{"formula": "zinc-blende SiGe", "sg": "F-43m", "case": "(110) surface, 13.8 Å film, hydrogen-capped", "xc": "HSE06@PBE", "computed bandgap [eV]": 1.50, "lab value": "Si0.5Ge0.5 (alloy, amorphous): optical gap 1.45 eV (film, hydrogenated a-Si,Ge:H, about 50 at.% Ge, glow discharge, Tauc plot)"}